Computed values

defect complex of N_O and F near the interface of amorphous Al2O3 on amorphous InGaZnO4, 6.5 Å into the amorphous InGaZnO4 from interface 1 / HISS (remark: one site in one model; a metastable level in HSE06; includes a wider rearrangement of the stack; the same calculation in HSE06 missed its lab check) / defect level (+2/+1) above EV of a-InGaZnO4: 2.47 eV